Compound; Space group; System; Method; Remark; Log10 of the equilibrium pairing constant (the pairs' concentration over the product of the lone atoms', all per host atom, in dilute solution at 100 °C); Log10 of the equilibrium pairing constant (the pairs' concentration over the product of the lone atoms', all per host atom, in dilute solution at 400 °C)
ruthenium (Ru); P63/mmc, hexagonal; pair of substitutional silicon (replacing ruthenium) and interstitial carbon atoms, supercell, N_sites = 96; PBEsol on rescaled r²SCAN geometries; "not checked against measurements; the interaction reaches far, so further shells and periodic images may matter; only an order of magnitude, with no vibrational entropy"; 2.6; 1.9